formula, symmetry, system, functional, remark, result
amorphous indium-zinc oxide (1:2 In:Zn), -, "O atom (neighbours Zn at 1.85 Å (which has 3 O), Zn at 1.97 Å (4 O), In at 2.11 Å (5 O), In at 2.46 Å (6 O)), defect-free cell from quench 7, reconstructed into a lower-energy geometry, 1 eV spectral smearing, energy scale anchored to the experimental peak of ZnO", r2SCAN with half a core hole, such values missed their lab check; a learned potential made the glass, X-ray absorption onset E_onset at the O K edge (0.25 Mb criterion) 531.25 eV; spectral centroid E_c of the oxygen K-edge absorption in the range 528 to 548 eV 538.70 eV; 1st peak energy in O K-XANES (of 2 peaks) 532.5 eV; position of the 2nd of 2 oxygen K-edge absorption peaks 537.7 eV
amorphous In-Ga oxide (In:Ga = 1:5), -, "H atom (neighbours Ga at 1.62 Å (which has 3 O), Ga at 1.86 Å (3 O); nearest O at 2.53 and 2.63 Å) at an O vacancy holding two H (charge +2; as one H on metal and a hydroxyl; the missing O was bonded to 1 In and 2 Ga; nearest metals Ga at 1.8 Å, Ga at 1.9 Å, In at 2.5 Å, Ga at 3.2 Å and Ga at 3.6 Å)", LAK on r2SCAN geometries, "such values missed their lab check, which had only other elements; a learned potential made the glass", C_Q(²H) 0.078 MHz; EFG asymmetry parameter η 0.25
GaAlSb2, P-4m2, "Nb on Ga's site, an ordered alloy", r2SCAN+rVV10 with HSE06 band edges, "spin-orbit coupling matters here, and is left out; less sure for a partly filled d or f shell; a charge may not be stable", ε(0/+) − E_v 0.08 eV; E_c − ε(0/+) 1.01 eV
Mo, Im-3m, "ordered alloy with Au on 1 of 16 Mo sites, charge-neutral Mo15Au cell with Pm-3m symmetry, uniaxial tensile loading along [100], all other stress components relaxed to zero", r2SCAN, -, transverse strain along [010] at 12.5% tensile strain -3.9 %; transverse strain along [010] at 15% tensile strain -4.9 %